Calculated properties

When Hf2W2C3Si [P63/mmc, No. 194] is calculated with GGA-PBEsol, the DOS near EF (about ±0.4 eV) is 0.351 states/eV per atom, the VRH shear modulus G is 148.9 GPa, the isotropic Young's modulus in the Voigt–Reuss–Hill (VRH) scheme is 372.1 GPa, the stiffness matrix element C11 is 429.9 GPa, the stiffness matrix element C12 is 152.3 GPa and the stiffness matrix element C13 is 168.3 GPa.
When the VWPd4 (101) surface [P4/mmm, No. 123] (10.6 Å thick) is calculated with N12, the work function φ is 4.2 eV.